When trigonal Sr7Ca2 (P-31m) is calculated with DFT (r2SCAN), the magnetic moment is 0.01 μB per atom.
When the Vac_Ru^{0} defect in tetragonal MgRu2O6 (P42/mnm) (in the ruthenium-rich limit) is calculated with DFT (r2SCAN) (remark: ends as Mg on Ru's site, 3.6 Å from a vacancy of Mg), the formation energy is 6.80 eV.